Calculated properties

1. ordered Hf$_{0.5}$Ti$_{0.5}$S$_{2}$ (space group Pc), $\mathrm{Cl_{S}}$ (site 4 of 4), substituted fraction x = 1/16: optB88-vdW (remark: doubtful: it includes the strain energy of another functional's geometry) substitution energy -0.42 eV